[r2SCAN meta-GGA] NaLi(NO3)2 (Pc): density = 2.34 g/cm³, energy above competing phases = 12 meV/atom